First-principles data

Within ωB97M-V//PBE0-D3(BJ), the gas-phase reaction BH2(OH) → BH(OH) + H (remark: not checked against measurements) is found to have a bond dissociation enthalpy at 298 K of 438.4 kJ mol⁻¹, a Gibbs free energy change of the reaction at 298 K and 1 bar of 404 kJ mol⁻¹, a Gibbs free energy change of the reaction at 500 K and 1 bar of 380 kJ mol⁻¹ and a Gibbs free energy change of the reaction at 700 K and 1 bar of 354 kJ mol⁻¹.
Within ωB97M(2)//PBE0-D3(BJ), the gas-phase reaction MgCp(OtBu) → MgCp + OtBu (remark: not checked against measurements) is found to have a bond dissociation enthalpy at 298 K of 393.7 kJ mol⁻¹.
the gas-phase reaction CoCp(CO)2 → CoCp(CO) + CO was studied in r2SCAN-D4//PBE0-D3(BJ) (remark: this method missed its lab check), where its bond dissociation enthalpy at 298 K equals 191.5 kJ mol⁻¹.
the gas-phase reaction Co(allyl)(CO)3 → Co(allyl)(CO)2 + CO was studied in PBE0-D3(BJ) (remark: this method missed its lab check), where its bond dissociation enthalpy at 298 K equals 103.1 kJ mol⁻¹ and its ΔS(298 K, 1 bar) for the reaction equals 154 J/(mol K).
the gas-phase reaction VCl3(NH2) → VCl3 + NH2 was studied in PBE0-D3(BJ) (remark: not checked against measurements), where its bond dissociation enthalpy at 298 K equals 276.1 kJ mol⁻¹ and its ΔS(298 K, 1 bar) for the reaction equals 151 J/(mol K).
the gas-phase reaction SeFCl → SeCl + F was studied in ωB97M(2)//PBE0-D3(BJ), where its bond dissociation enthalpy at 298 K equals 328.6 kJ mol⁻¹.
Within PBE0-D3(BJ), the gas-phase reaction InCl2(NHtBu) → InCl2 + NHtBu (remark: not checked against measurements) is found to have a bond dissociation enthalpy at 298 K of 251.3 kJ mol⁻¹ and a ΔS(298 K, 1 bar) for the reaction of 183 J/(mol K).
Within CCSD(T)//PBE0-D3(BJ), the gas-phase reaction BH3(OH2) → BH3 + H2O is found to have a bond dissociation enthalpy at 298 K of 46.4 kJ mol⁻¹.
Within PBE0-D3(BJ), the gas-phase reaction SiMe3(iPr-amd) → SiMe3 + iPr-amd (iPr-amd: N,N'-diisopropylacetamidinato) (remark: not checked against measurements) is found to have a bond dissociation enthalpy at 298 K of 364.7 kJ mol⁻¹ and a ΔS(298 K, 1 bar) for the reaction of 212 J/(mol K).
Within ωB97M(2)//PBE0-D3(BJ), the gas-phase reaction Mo(NtBu)2(NEtMe)2 → Mo(NtBu)2(NEtMe) + NEtMe (remark: not checked against measurements) is found to have a bond dissociation enthalpy at 298 K of 318.8 kJ mol⁻¹.
the gas-phase reaction Pb(NH2)4 → Pb(NH2)3 + NH2 was studied in r2SCAN-D4//PBE0-D3(BJ) (remark: not checked against measurements), where its bond dissociation enthalpy at 298 K equals 161.9 kJ mol⁻¹.
the gas-phase reaction MoI5 → MoI4 + I was studied in ωB97M(2)//PBE0-D3(BJ), where its bond dissociation enthalpy at 298 K equals 83.3 kJ mol⁻¹.
the gas-phase reaction PtMe2(cod) → PtMe2 + cod (cod: 1,5-cyclooctadiene) was studied in PBE0-D3(BJ) (remark: not checked against measurements), where its bond dissociation enthalpy at 298 K equals 236.7 kJ mol⁻¹ and its ΔS(298 K, 1 bar) for the reaction equals 209 J/(mol K).
the gas-phase reaction GeH3(OtBu) → GeH2(OtBu) + H was studied in ωB97M(2)//PBE0-D3(BJ), where its bond dissociation enthalpy at 298 K equals 347.1 kJ mol⁻¹.
the gas-phase reaction MoOF4 → MoOF3 + F was studied in r2SCAN-D4//PBE0-D3(BJ), where its bond dissociation enthalpy at 298 K equals 464.3 kJ mol⁻¹.
the gas-phase reaction SePhCl → SeCl + Ph was studied in ωB97M(2)//PBE0-D3(BJ) (remark: not checked against measurements), where its bond dissociation enthalpy at 298 K equals 313.9 kJ mol⁻¹.